Computed values

intermetallic Y3Au7Ga4 (space group No. 2), neutral V_Y center (site 2 of 2), calculated in a cell of 28 atoms
functional: HISS
average DOS within approximately ±0.4 eV of the Fermi level: 0.358 states/eV per atom

intermetallic BaTaIr (space group No. 129)
functional: r2SCAN-L
average DOS within approximately ±0.4 eV of the Fermi level: 0.899 states/eV per atom